Simulation summary

formula	symmetry	system	theory	remark	surface formation energy [J/m2]
monoclinic AsLi6Pd5 (001) surface	P2/m	-	r2SCAN meta-GGA	-	0.95
orthorhombic BaSn (010) surface	Cmcm	-	r2SCAN meta-GGA	-	0.30
InGaS2	P63mc	(10-13) surface	r2SCAN+rVV10	may be polar	0.74
rhombohedral lutetium borate (10-14) surface	R-3c	-	r2SCAN meta-GGA	-	1.17
monoclinic lutetium pyrosilicate (011) surface	P21/c	-	r2SCAN meta-GGA	-	1.36
Sr2OCl2	Ibam	(130) surface	r2SCAN meta-GGA	-	0.44
tetragonal ReTa3 (110) surface	P4/mmm	-	r2SCAN meta-GGA	-	3.03
triclinic CuNi3O7 (001) surface	P-1	-	r2SCAN meta-GGA	-	0.33